With PBEsol, we obtain for Ir3Si (Pm-3m) a theoretical band gap of 0.00 eV.

Calculations on AgCrF6Pb (P-31c) with PBE+U yield a magnetic moment per atom of 0.33 μB per atom.

Calculations on C6Ta5Ti (Cmmm) with PBE (remark: doubtful) yield a near-Fermi-level density of states (DOS, window half-width ≈ 0.4 eV) of 0.311 states/eV per atom.

With WC, we obtain for Co2Mn2N (P4/mmm) a magnetic moment per atom of 1.17 μB per atom.

With HSE06, we obtain for O2-CoLiO2 a theoretical band gap of 4.21 eV.

Calculations on C2GeSi (C2/m) with PBE yield a near-Fermi-level density of states (DOS, window half-width ≈ 0.2 eV) of 0.153 states/eV per atom.

Calculations on YScB4N6 (Cm) with PET-OMAD-S (machine-learned potential) yield an atomic volume of 8.1 Å^3/atom.

With r2SCAN, we obtain for Ag4CuIn2Ni (Pmm2) an atomic volume of 16.6 Å^3/atom.

With MACE-MPA-0 (machine-learned potential), we obtain for CdS5TeZn5 (P3m1) a bulk modulus B of 57 GPa.

With PBE+D3(BJ), we obtain for S4Se2Sn2Ti (P-3m1) (ε_biax = -0.8% in the (0001) plane) a strain energy E_s of 1.394 meV atom⁻¹ and a mean in-plane stress σ_∥ (positive = tensile) of -1.210 GPa.

Calculations on AlN (F-43m) (+1% biaxial strain in the (111) plane) with GLLB-SC yield a CBM effective mass of 0.41 m_0.

Calculations on InN2Sc (P4/mmm) (uniaxial strain ∥ [001]: -0.75%) with PET-OMat-S+D3(BJ) (machine-learned potential) (remark: without LO-TO splitting) yield a maximum zone-center phonon frequency (no LO-TO splitting) of 536 1/cm.

With vdW-DF-cx, we obtain for Ba2Br2O (Ibam) (in the Ba2OI2 lattice) a theoretical direct band gap of 3.328 eV.

Calculations on F3In (Pm-3m) with GW (G0W0 from PBE) yield a theoretical direct band gap of 7.707 eV. Measurements on F3In (R-3c) find a band gap of 8.2 eV.

With PBEsol, we obtain for AlPSr (P4/nmm) (remark: without LO-TO splitting) a maximum zone-center phonon frequency (no LO-TO splitting) of 452 1/cm.

With PBEsol, we obtain for AlLa2NiO6 (P4/mmm) (ε_biax = -0.5% in the (001) plane) an out-of-plane strain ε_⊥ for the (001) orientation of 0.317 %.

With CHGNet 0.3.0+D3(BJ) (machine-learned potential), we obtain for C2PbSi (R3m) (ε_biax = -3% in the (0001) plane) a strain energy E_s of 19.65 meV atom⁻¹ and a mean in-plane stress σ_∥ (positive = tensile) of -7.932 GPa.

Calculations on SnTe2O6 (Pa-3) with r2SCAN yield a CBM effective mass of 0.54 m_0.

Calculations on CSi5 (P3m1) with PBE yield a theoretical density of 2.484 g cm⁻³, a ⟨d_NN⟩ of 2.139 Å, a lattice parameter a of 3.611 Å, a lattice parameter c of 9.023 Å and a mean bond length between the C site and its 4 nearest neighbours of 2.098 Å.

Calculations on IrPdSi2 (Pmc21) with MACE-MPA-0 (machine-learned potential) yield a bulk modulus B of 170 GPa.

With PBE, we obtain for As2CoLi2Mn (P-4m2) (ε_biax = -1.2% in the (001) plane) (remark: doubtful) a near-Fermi-level density of states (DOS, window half-width ≈ 0.2 eV) of 0.589 states/eV per atom, a spin polarization near E_F of 2.44 %, a maximum atom-resolved spin moment of 2.544 μB, a strain energy E_s of 1.203 meV atom⁻¹ and a mean in-plane stress σ_∥ (positive = tensile) of -1.197 GPa.

With PBE, we obtain for Ca3O9SnTi2 (Amm2) an E_form of -2.80 eV atom⁻¹.

Calculations on In3P2Sb (I-4m2) with PBE yield a theoretical density of 4.956 g cm⁻³, a ⟨d_NN⟩ of 2.646 Å, a lattice parameter a of 4.376 Å, a lattice parameter c of 18.48 Å and a mean bond length between the P site and its 4 nearest neighbours of 2.614 Å.

Calculations on MnMo2NiO8 (C2/m) with r2SCAN yield a maximum atom-resolved spin moment of 4.450 μB.

With WC, we obtain for cubic O3Re a ⟨v_F⟩ of 8.763 10⁵ m/s.

Calculations on a sheet of W2Mo2Se3STe4 with r2SCAN yield a theoretical direct band gap of 1.391 eV.

Calculations on BaSb2W (I4/mmm) with MACE-MPA-0 (machine-learned potential) (remark: without LO-TO splitting) yield a maximum zone-center phonon frequency (no LO-TO splitting) of 155 1/cm.

Calculations on B8CrNi (C2/m) with PET-OMat-S (machine-learned potential) yield an E_form of -0.04 eV atom⁻¹.

Calculations on HfMoCN (R3m) with PBEsol yield a near-Fermi-level density of states (DOS, window half-width ≈ 0.2 eV) of 0.369 states/eV per atom and a ⟨v_F⟩ of 5.393 10⁵ m/s.

Calculations on NaNiSe2 (C2/c) with PBEsol yield an E_form of -0.47 eV atom⁻¹.

With PET-OMat-S (machine-learned potential), we obtain for AuIn (Fm-3m) an atomic volume of 23.9 Å^3/atom.

Calculations on Al (Fm-3m) with PBE+D3(BJ) yield a bulk modulus B of 87 GPa. In the lab, it shows a bulk modulus of 75 GPa (293 K).